Simulation summary

- Y2InGaO6 (space group P-6m2), at 8 GPa: DFT (PBEsol) volume change -4.356 %
- Te2MoO9 (space group P-3m1), at 10 GPa: DFT (PBE) volume change -4.703 %